Calculations on the (110) face of Al2IrRh (Fm-3m, no. 225) (8.4 Å film) with PBEsol yield a computed band gap of 0.0 eV.